First-principles data

Formula & Symmetry & Theory & Volume [A^3/atom] \\
\hline
ZnBe2Te3 & Cc & r²SCAN & 25 \\
Mg₄Sb₂O₉ & P3̄c1 & HSE & 11 \\
Lu₃TaO₇ & C222₁ & r²SCANh & 13 \\
ZrBe₂ & P6/mmm & r²SCAN & 14 \\